r2SCAN meta-GGA predicts that the (100) surface of strontium indium phosphide (SrInP) (P4/nmm, no. 129) (4.3 Å thick layer) has a surface energy per unit area of 0.72 J m⁻². MS0 gives the (10-11) surface of intermetallic Ba2Pt2Al (R-3m, no. 166) (15.0 Å thick layer) (remark: doubtful: it includes the strain energy of another functional's geometry) a surface energy per unit area of 0.82 J m⁻². EAM (force field) predicts that the (001) surface of intermetallic Ti3W (Cmcm, no. 63) (6.6 Å thick layer) has a surface energy per unit area of 1.61 J m⁻². HSE06 hybrid DFT gives the (001) surface of V11Mo (Immm) (19.0 Å film) (remark: doubtful: it includes the strain energy of another functional's geometry) a surface energy per unit area of 2.78 J m⁻². PBEsol+SOC gives the (100) surface of Rh4Co (C2/m) (11.4 Å film) a surface energy per unit area of 2.91 J m⁻². r2SCAN meta-GGA predicts that the (100) surface of yttrium antimonide (Y2Sb) (P4/nmm, no. 129) (11.0 Å thick layer) has a surface energy per unit area of 1.03 J m⁻². r2SCAN meta-GGA gives the (110) surface of intermetallic Sr2PdAg (P4/mmm, no. 123) (5.3 Å thick layer) a surface energy per unit area of 0.51 J m⁻². PET-OMat-S (machine-learned potential) gives the (001) surface of intermetallic RhCo (I41/amd, no. 141) (12.9 Å thick layer) a surface energy per unit area of 2.34 J m⁻². r²SCAN+D3(BJ) gives the (100) surface of In5P3Sb2 (C2, no. 5) (4.8 Å thick layer) (remark: doubtful: it includes the strain energy of another functional's geometry) a surface energy per unit area of 0.96 J m⁻². WC predicts that the (010) surface of titanium molybdenum niobium carbide (TiMo2NbC4) (C2/m, no. 12) (7.7 Å thick layer) (remark: doubtful: it includes the strain energy of another functional's geometry) has a surface energy per unit area of 3.31 J m⁻². DFT (PBEsol) gives the (010) surface of intermetallic Au4Ag3 (Immm, no. 71) (10.2 Å thick layer) a surface energy per unit area of 1.18 J m⁻². HSE06 hybrid DFT predicts that the (001) surface of CaPdIn2 (Cmcm) (15.5 Å film) (remark: doubtful: it includes the strain energy of another functional's geometry) has a surface energy per unit area of 1.13 J m⁻².